{"formula": "GaLaN2", "sg": "#14", "xc": "r2SCAN", "formation energy [eV/atom]": -1.04}